Calculations on Y2SbSe [R-3m] with r²SCAN yield a density of 5.85 g/cm3, an energy relative to the most stable decomposition products of 7 meV atom⁻¹, an energy of cohesion of 5.04 eV per atom and an electronic DOS g(EF) of 0.37 per eV per atom. Calculations on RbSnTe3 [P-1] with r²SCAN+rVV10 yield a density of 4.87 g/cm3, an energy relative to the most stable decomposition products of 37 meV atom⁻¹ and an energy of cohesion of 2.91 eV per atom.